According to r2SCAN, TaNb₃Ni₂ in Amm2 ((100) in-plane biaxial strain of -1.6%) has an average DOS within approximately ±0.2 eV of the Fermi level of 0.800 states/eV per atom, a ΔE vs. the undeformed cell of 4.057 meV/atom and an avg. in-plane stress (+ = tension) of -2.306 GPa. According to M05-2X, strontium aluminum niobate in P4/mmm (remark: doubtful: the cell's symmetry or starting geometry may have kept it from a lower structure) has a theoretical minimum direct energy gap of 5.798 eV. According to r2SCAN, K₂AgPO₄ in I4̄2m has a hole effective mass (harmonic mean over directions) of 1.730 m0. According to GFN1-xTB (tight binding), InGa₂P₃ in P3m1 ((0001) in-plane biaxial strain of -0.8%) has a V/N of 23.2 A^3/atom. At the r2SCAN+rVV10 level, Ta₂VFe₂Co in C2/m (remark: doubtful: it includes the strain energy of another functional's geometry) shows an E_form of -0.12 eV/atom. According to HSE06, Cd₂HgZnSe₄ in Cm ((001) in-plane biaxial strain of +0.8%) (remark: without LO-TO splitting) has a highest optical phonon frequency at Γ of 199 cm-1. According to PBEsol, AgB in R3̄m (remark: doubtful) has an avg. Fermi velocity vF of 7.603 10⁵ m/s. According to HSE06, Be₃Cd₅S₈ in R3m has a theoretical band-gap energy of 2.64 eV.